Simulation summary

HSE06 hybrid DFT predicts that HfTi2Zn3 [P4/mmm] (remark: without LO-TO splitting) has a highest zone-center phonon of 247 cm⁻¹.